Computed values

Formula  Space group  System  Functional  Remark  Result
CsNaMnO3  Cmcm, #63  -  r²SCAN  -  largest spin moment on one atom 2.730 μB
CrF3  R-3c  +1.2% biaxial strain in the (0001) plane  PBEsol+U  -  computed band gap 2.7 eV
Pb5Ge3O8  Cm  -  DFT-LDA  -  computed smallest direct gap 0.750 eV
NaLiNb2O6  R3, #146  (0001) plane strained biaxially by -1%  GGA-PBEsol  -  lattice constant a 5.282 Å; lattice constant c 13.89 Å; density 4.628 g/cm³; mean distance to the nearest neighbour 1.951 Å; shortest distance from Na to its first shell of neighbours 2.265 Å; longest distance from Na to its first shell of neighbours 2.489 Å
HgMn3Te4  P-3m1, #164  -  GGA-PBE  -  magnetic moment 1.4 μB/atom
BaSrZr2O6  Amm2, #38  -1.2% axial strain in the [001] direction  AM05  -  electron effective mass 0.56 m_e
kappa-AlCo3C  Pm-3m, #221  -  GGA-PBE  -  density 6.992 g/cm³; mean distance to the nearest neighbour 2.011 Å; lattice constant a 3.714 Å; mean distance from the Al site to its 12 nearest neighbours 2.626 Å
Ta2NbCN2  Pm, #6  -  GGA-PBEsol  -  formation energy -1.0 eV/atom
AlGa3N4  Cm, #8  46% unlike-species pairs, Cm ordering  GGA-PBEsol  -  energy relative to the Cm order with 42% unlike pairs -0.849 meV/atom
ZrTiSi2  Pmmm, #47  P = 4 GPa  LDA (VWN)  -  density of states within about 0.2 eV of the Fermi level 0.505 states/eV per atom; mean Fermi velocity 4.794 10⁵ m/s
Cu2InGaO4  P-3m1  -  WC  doubtful  hole mass (harmonic mean over directions) 2.957 m_e
BeCd2HgTe4  Pm, #6  (010) plane strained biaxially by -0.75%  AM05  -  hole mass (harmonic mean over directions) 0.162 m_e
Ca2In2O5  C2/c  -  GGA-PBEsol  -  lowest optical phonon at the zone centre (negative if imaginary) -177.6 cm⁻¹
ScGa2N3  Cm, #8  -  PET-MAD-S 1.6 (machine-learned potential)  -  bulk modulus 166 GPa
MnFePt2  I-4m2, #119  -1% axial strain in the [001] direction  r2SCAN+rVV10  -  density of states within about 0.2 eV of the Fermi level 0.498 states/eV per atom; mean Fermi velocity 4.355 10⁵ m/s; spin polarisation near the Fermi level 42.11 %; largest spin moment on one atom 3.911 μB
ScGe2SbS5  P3m1  +1% biaxial strain in the (0001) plane  rev-vdW-DF2  -  lattice constant a 3.846 Å; lattice constant c 15.20 Å; density 4.028 g/cm³; mean distance to the nearest neighbour 2.639 Å; shortest distance from S to its first shell of neighbours 2.518 Å; longest distance from S to its first shell of neighbours 2.934 Å